Simulation summary

compound, case, functional, remark, result
cyclo[CH2CH2CH2CHCH](ads) on Co(0001), -, rev-vdW-DF2, this method missed its lab check, adsorption energy (negative if bound) -1.16 eV; formation energy (against CH4(g) and H2(g)) 3.64 eV
reaction N2H4* → 2 NH2* on Ru(0001) precovered with 0.6 cymene per nm², "1.59 nm² cell, cymene: p-cymene", RPBE//rev-vdW-DF2, the clean surface's cell may differ in width, "energy of the transition state less that on the clean surface, both relative to the gas 0.30 eV"
amorphous SiO2 with 4.1 OH/nm², "reaction O-H* + MoF6 → O-MoF5* + HF at a full inhibitor layer of bis(dimethylamino)dimethylsilane (bound by SiMe2(NMe2)2 + H* → SiC4H12N* + C2H7N; 2.1 per nm²), 1.45 nm² cell", HSE06-D3(BJ)//r2SCAN+rVV10, not checked against measurements; its electronic state is in doubt; one patch of a glass that a learned potential made; the slab has a lower form, transition-state energy (relative to the separated reactants) 1.04 eV; activation barrier (from the adsorbed state) 1.55 eV; reaction energy (from the separated reactants to the separated products) 0.28 eV
amorphous InZnO_x (In/Zn = 1/1), "O atom (bonded to 1 In and 3 Zn; 3.66 Å from the defect) at interstitial H (charge -1; as a hydroxyl; nearest metals Zn at 2.2 Å, Zn at 2.4 Å, In at 2.6 Å, In at 2.6 Å and In at 2.7 Å)", r2SCAN meta-GGA, "such values missed their lab check; a learned potential made the glass; metals trap two of the electrons, and in HSE06 such forms are almost never as stable as charge +1; includes a lasting rearrangement of the glass", quadrupole coupling C_Q of ¹⁷O -2.39 MHz; field-gradient asymmetry η 0.86
Ga(OH)2(H2O)-OSi(OH)3(aq), before any attack on the bond shown by the dash, ωB97M-V/SMD//B3LYP-D4, -, Ga-O Wiberg bond order (bond to the leaving group) 0.61; intrinsic atomic orbital charge on the central Ga 1.41 e; intrinsic atomic orbital charge on the leaving O -1.03 e; HOMO energy -11.000 eV; LUMO energy (may be a diffuse state) 0.360 eV
gas-phase dissociation acnac → CH3CCHC(O)CH3 + NMe, parent molecule: the neutral radical of the 4-methylamino-3-penten-2-onato ligand, ωB97M-V//ωB97X-D3(BJ), not checked against measurements, bond dissociation energy at 0 K 4.07 eV
"aqueous GeH2(SiH3)-OH + H2O2 reaction (Ge–O cleaved, etchant O–O bond preserved, SiGe cluster model)", "3 further explicit waters, etchant at 1 mol/L, associative path", ωB97M-V/SMD//B3LYP-D4, this method missed its lab check, "Gibbs energy barrier at 25 °C (largest rise from the reactants or any minimum reached first) 93.6 kJ/mol; log10 of the Eyring rate per bond in s⁻¹ (25 °C, 1 mol/L of etchant) -3.6; log10 of the second-order Eyring rate constant per bond in L mol⁻¹ s⁻¹ (25 °C, dilute limit) -3.6"
amorphous InZnO_x (In/Zn = 1/3), "O atom (bonded to 1 In and 3 Zn; 3.10 Å from the defect) at an O vacancy (charge 0; the missing O was bonded to 1 In and 3 Zn; nearest metals In at 1.7 Å, Zn at 1.8 Å, Zn at 1.9 Å, Zn at 2.3 Å and Zn at 3.4 Å)", LAK on r2SCAN geometries, such values missed their lab check; a learned potential made the glass, quadrupole coupling C_Q of ¹⁷O 3.77 MHz
single Cu adatom on one pseudomorphic layer of Pd grown on W(110), -, r2SCAN+rVV10, this method missed its lab check on metal adatoms; the added element's arrangement is assumed, adsorption energy from the free atom (negative if bound) -3.188 eV
amorphous TiO2 with 4.1 OH/nm², "dicarbonyl(cyclopentadienyl)(ethyl)ruthenium adsorbed, 1.46 nm² cell", transition-state theory on rev-vdW-DF2//r2SCAN+rVV10, not checked against measurements; one patch of a glass that a learned potential made, Arrhenius activation energy of molecular desorption (250 °C) 0.71 eV; log10 of the rate constant of molecular desorption in s⁻¹ (150 °C) 9.5; log10 of the rate constant of molecular desorption in s⁻¹ (250 °C) 11.2; log10 of the rate constant of molecular desorption in s⁻¹ (350 °C) 12.3; log10 of the rate constant of molecular desorption in s⁻¹ (450 °C) 13.0
the reaction CH3C* → CH2C* + H* on Si-terminated Mo3Si(110), -, r2SCAN+rVV10//rev-vdW-DF2, not checked against measurements, reaction energy (each species adsorbed separately) 0.27 eV
gas-phase reaction Co2(CO)8 → 2 Co(CO)4, -, a collision-limit estimate on CCSD(T)//PBE0-D3(BJ), not checked against measurements; a large T1 diagnostic; the dimer is a loose pair, log10 of an upper bound on the high-pressure rate constant in s⁻¹ (200 °C) 7.5; log10 of an upper bound on the high-pressure rate constant in s⁻¹ (300 °C) 9.9; log10 of an upper bound on the high-pressure rate constant in s⁻¹ (400 °C) 11.5